Simulation summary

KAg2UCl8 (potassium silver uranium chloride) (P-1, triclinic) by r²SCAN+U shifted to the HSE06 gap -> theoretical absorption onset relative to the band gap 0.01 eV, E_onset (direct absorption, α = 10/μm) 2.82 eV, linear absorption coefficient (direct transitions, 589 nm) 2.5 per μm, ideal solar cell efficiency η (thickness L = 0.5 μm, direct absorption) 29.3 %